{"formula": "amorphous In-Ga-Zn oxide (In:Ga:Zn = 2:3:1)", "case": "O atom (bonded to 2 In, 1 Ga and 1 Zn; 3.08 Å from the defect) at an O vacancy (charge 0; the missing O was bonded to 1 In and 2 Ga; nearest metals In at 1.6 Å, Ga at 1.8 Å, Ga at 2.1 Å, In at 2.9 Å and In at 3.6 Å)", "xc": "HSE06 on r2SCAN geometries", "remark": "such values missed their lab check; a learned potential made the glass; the sign means little, as η is near 1", "¹⁷O NMR quadrupolar coupling parameter C_Q [MHz]": 2.40}
{"formula": "amorphous In-Ga-Zn-O (In:Ga:Zn = 5:1:6)", "case": "O atom (bonded to 3 In and 1 Zn; 2.63 Å from the defect) at an O vacancy holding two H (charge +2; as one H on metal and a hydroxyl; the missing O was bonded to 4 Zn; nearest metals Zn at 1.9 Å, Zn at 1.9 Å, Zn at 2.0 Å, Zn at 2.0 Å and Ga at 3.6 Å)", "xc": "HSE06 on r2SCAN geometries", "remark": "such values missed their lab check; a learned potential made the glass", "¹⁷O NMR quadrupolar coupling parameter C_Q [MHz]": 4.28}
{"formula": "amorphous In-Ga-Zn oxide (In:Ga:Zn = 1:3:6)", "case": "O atom (bonded to 2 Ga and 2 Zn; 3.06 Å from the defect) at an O vacancy with one H 3.6 Å away (charge -1; as H on metal; the missing O was bonded to 4 Zn; the metals nearest to the vacant site are Zn at 1.6 Å, In at 1.6 Å, Zn at 1.9 Å, Zn at 3.3 Å and Zn at 3.5 Å)", "xc": "r2SCAN", "remark": "such values missed their lab check; a learned potential made the glass; metals trap two of the electrons, and in HSE06 such forms are almost never as stable as charge +1; the sign means little, as η is near 1", "¹⁷O NMR quadrupolar coupling parameter C_Q [MHz]": -3.30, "ηQ": 0.94}
{"formula": "amorphous-phase Ga2O3", "case": "O atom (bonded to 3 Ga; 3.54 Å from the defect) at an O vacancy holding one H (charge -1; as H on metal; the missing O was bonded to 3 Ga; nearest metals Ga at 1.9 Å, Ga at 2.0 Å, Ga at 2.2 Å, Ga at 3.0 Å and Ga at 3.2 Å)", "xc": "LAK on r2SCAN geometries", "remark": "such values missed their lab check; a learned potential made the glass; metals trap two of the electrons", "¹⁷O NMR quadrupolar coupling parameter C_Q [MHz]": 4.20}
{"formula": "amorphous ternary oxide containing gallium and zinc in a mole ratio of 5 to 1", "case": "O atom (bonded to 2 Ga and 2 Zn; to 2 Ga and 1 Zn without the defect; 3.51 Å from the defect) at an O vacancy holding one H (charge +1; as H on metal; the missing O was bonded to 3 Ga; nearest metals Ga at 1.8 Å, Ga at 1.8 Å, Ga at 2.0 Å, Zn at 2.9 Å and Ga at 3.0 Å)", "xc": "LAK on r2SCAN geometries", "remark": "such values missed their lab check; a learned potential made the glass", "¹⁷O NMR quadrupolar coupling parameter C_Q [MHz]": 3.83}
{"formula": "amorphous In-Ga-Zn-O (In:Ga:Zn = 4:1:1)", "case": "O atom (bonded to 2 In and 1 Zn; 3.28 Å from the defect) at an O vacancy holding one H (charge +1; as H on metal; the missing O was bonded to 3 In; nearest metals In at 2.1 Å, In at 2.3 Å, In at 2.5 Å, In at 3.1 Å and In at 3.2 Å)", "xc": "r2SCAN", "remark": "such values missed their lab check; a learned potential made the glass", "¹⁷O NMR quadrupolar coupling parameter C_Q [MHz]": 4.30, "ηQ": 0.46}
{"formula": "amorphous ternary oxide containing indium and zinc in a mole ratio of 2 to 1", "case": "O atom (bonded to 4 In; 3.10 Å from the defect) at an O vacancy (charge +2; the missing O was bonded to 2 In and 2 Zn; nearest metals Zn at 2.0 Å, In at 2.2 Å, Zn at 2.3 Å, In at 2.4 Å and In at 3.6 Å)", "xc": "HSE06 on r2SCAN geometries", "remark": "such values missed their lab check; a learned potential made the glass; includes a lasting rearrangement of the glass", "¹⁷O NMR quadrupolar coupling parameter C_Q [MHz]": 4.17}
{"formula": "amorphous ternary oxide containing gallium and zinc in a mole ratio of 2 to 1", "case": "O atom (bonded to 3 Ga; 3.88 Å from the defect) at an O vacancy (charge +2; the missing O was bonded to 2 Ga and 1 Zn; nearest metals Zn at 1.8 Å, Ga at 2.1 Å, Ga at 2.6 Å, Zn at 3.0 Å and Ga at 3.3 Å)", "xc": "HSE06 on r2SCAN geometries", "remark": "such values missed their lab check; a learned potential made the glass", "¹⁷O NMR quadrupolar coupling parameter C_Q [MHz]": 4.95}
{"formula": "amorphous In-Ga-Zn-O (In:Ga:Zn = 1:4:1)", "case": "O atom (bonded to 1 In, 2 Ga and 1 Zn; 2.43 Å from the defect) at an O vacancy holding two H (charge 0; as two H on metals; the missing O was bonded to 1 In, 1 Ga and 1 Zn; nearest metals Ga at 1.7 Å, Zn at 2.1 Å, In at 2.3 Å, Ga at 3.3 Å and Ga at 3.7 Å)", "xc": "HSE06 on r2SCAN geometries", "remark": "such values missed their lab check; a learned potential made the glass", "¹⁷O NMR quadrupolar coupling parameter C_Q [MHz]": 3.85}
{"formula": "amorphous In-Zn oxide (In:Zn = 1:5)", "case": "O atom (bonded to 4 Zn; 3.87 Å from the defect) at interstitial H (charge -1; as a hydroxyl; nearest metals Zn at 2.3 Å, Zn at 2.3 Å, Zn at 2.5 Å, Zn at 2.5 Å and In at 2.6 Å)", "xc": "HSE06 on r2SCAN geometries", "remark": "such values missed their lab check; a learned potential made the glass; it may ionize in a larger cell; metals trap two of the electrons, and in HSE06 such forms are almost never as stable as charge +1", "¹⁷O NMR quadrupolar coupling parameter C_Q [MHz]": -2.02}
{"formula": "amorphous ternary oxide containing gallium and zinc in a mole ratio of 1 to 2", "case": "O atom (bonded to 1 Ga and 2 Zn at 1.80 to 1.92 Å), defect-free, melt-quenched sample 5", "xc": "LAK on r2SCAN geometries", "remark": "such values missed their lab check; a learned potential made the glass", "¹⁷O NMR quadrupolar coupling parameter C_Q [MHz]": 4.14}
{"formula": "amorphous ternary oxide containing indium and gallium in a mole ratio of 3 to 1", "case": "O atom (bonded to 3 In and 1 Ga; 3.91 Å from the defect) at an O vacancy holding one H (charge +1; as H on metal; the missing O was bonded to 3 In and 1 Ga; nearest metals Ga at 2.0 Å, In at 2.1 Å, In at 2.2 Å, In at 2.4 Å and In at 3.6 Å)", "xc": "r2SCAN", "remark": "such values missed their lab check; a learned potential made the glass", "¹⁷O NMR quadrupolar coupling parameter C_Q [MHz]": 1.97, "ηQ": 0.89}
{"formula": "amorphous In-Ga-Zn-O (In:Ga:Zn = 2:1:3)", "case": "O atom (bonded to 2 In and 2 Zn; 3.59 Å from the defect) at interstitial H (charge -1; as H on metal; nearest metals Zn at 1.9 Å, In at 1.9 Å, Zn at 2.1 Å, Zn at 2.2 Å and In at 3.4 Å)", "xc": "HSE06 on r2SCAN geometries", "remark": "such values missed their lab check; a learned potential made the glass; usually not the lowest form at this charge; includes a lasting rearrangement of the glass", "¹⁷O NMR quadrupolar coupling parameter C_Q [MHz]": 3.39}
{"formula": "amorphous-phase In2O3", "case": "O atom (bonded to 4 In; 3.68 Å from the defect) at interstitial H (charge +1; as a hydroxyl; nearest metals In at 2.4 Å, In at 2.6 Å, In at 2.7 Å, In at 2.9 Å and In at 3.0 Å)", "xc": "HSE06 on r2SCAN geometries", "remark": "such values missed their lab check; a learned potential made the glass", "¹⁷O NMR quadrupolar coupling parameter C_Q [MHz]": -3.55}
{"formula": "amorphous In-Ga oxide (In:Ga = 1:5)", "case": "O atom (bonded to 1 In and 2 Ga at 1.82 to 2.39 Å), defect-free, quenched sample 5", "xc": "LAK on r2SCAN geometries", "remark": "such values missed their lab check; a learned potential made the glass", "¹⁷O NMR quadrupolar coupling parameter C_Q [MHz]": 4.80}
{"formula": "amorphous ternary oxide containing indium and gallium in a mole ratio of 1 to 2", "case": "O atom (bonded to 3 Ga at 1.79 to 1.93 Å), defect-free, melt-quenched sample 4", "xc": "LAK on r2SCAN geometries", "remark": "such values missed their lab check; a learned potential made the glass; the sign means little, as η is near 1", "¹⁷O NMR quadrupolar coupling parameter C_Q [MHz]": 4.20}